- Zn4Zr5Hf [P4/mmm]: r²SCAN absorptive part of the interband relative permittivity at 3 eV 16, absorptive part of the interband relative permittivity at 5 eV 8.5
- GaIn2La2 [C2/m]: r²SCAN absorptive part of the interband relative permittivity at 0.5 eV 46, absorptive part of the interband relative permittivity at 0.75 eV 37, absorptive part of the interband relative permittivity at 1 eV 28, absorptive part of the interband relative permittivity at 1.25 eV 24, absorptive part of the interband relative permittivity at 1.5 eV 20, absorptive part of the interband relative permittivity at 2 eV 17
- AgMg4Ba [Pmma]: r²SCAN absorptive part of the interband relative permittivity at 0.5 eV 76, absorptive part of the interband relative permittivity at 0.75 eV 46, absorptive part of the interband relative permittivity at 1 eV 31, absorptive part of the interband relative permittivity at 1.25 eV 23, absorptive part of the interband relative permittivity at 1.5 eV 20, absorptive part of the interband relative permittivity at 2 eV 16
- Ca5Zn4Sn [P4/mmm]: r²SCAN absorptive part of the interband relative permittivity at 0.5 eV 71, absorptive part of the interband relative permittivity at 0.75 eV 23, absorptive part of the interband relative permittivity at 1 eV 13, absorptive part of the interband relative permittivity at 1.25 eV 9.6, absorptive part of the interband relative permittivity at 1.5 eV 8.1, absorptive part of the interband relative permittivity at 2 eV 10
- LaPt3B [Imma]: r²SCAN absorptive part of the interband relative permittivity at 0.5 eV 59, absorptive part of the interband relative permittivity at 0.75 eV 40, absorptive part of the interband relative permittivity at 1 eV 31, absorptive part of the interband relative permittivity at 1.25 eV 32, absorptive part of the interband relative permittivity at 1.5 eV 24, absorptive part of the interband relative permittivity at 2 eV 18
- TaV3Ga2 [C2/m]: r²SCAN absorptive part of the interband relative permittivity at 0.5 eV 76, absorptive part of the interband relative permittivity at 0.75 eV 48, absorptive part of the interband relative permittivity at 1 eV 42, absorptive part of the interband relative permittivity at 1.25 eV 37, absorptive part of the interband relative permittivity at 1.5 eV 31, absorptive part of the interband relative permittivity at 2 eV 24
- SnAlZr6 [P-6m2]: r²SCAN absorptive part of the interband relative permittivity at 0.5 eV 80, absorptive part of the interband relative permittivity at 0.75 eV 58, absorptive part of the interband relative permittivity at 1 eV 52, absorptive part of the interband relative permittivity at 1.25 eV 39, absorptive part of the interband relative permittivity at 1.5 eV 27, absorptive part of the interband relative permittivity at 2 eV 22
- ZnPtZr2 [P4/mmm]: r²SCAN absorptive part of the interband relative permittivity at 3 eV 11, absorptive part of the interband relative permittivity at 5 eV 13